First-principles data

low-density amorphous InGaZnO4 (4.75 g/cm³), O atom (bonded to 1 In and 2 Ga; 2.97 Å from the defect) at an O vacancy (charge 0; the missing O was bonded to 1 In and 2 Zn; nearest metals In at 2.0 Å, Zn at 2.2 Å, Zn at 2.6 Å, Ga at 3.1 Å and Ga at 3.3 Å)
functional: r2SCAN meta-GGA
remark: such values missed their lab check; a learned potential made the glass; includes a lasting rearrangement of the glass
quadrupole coupling C_Q of ¹⁷O: -5.13 MHz
field-gradient asymmetry η: 0.74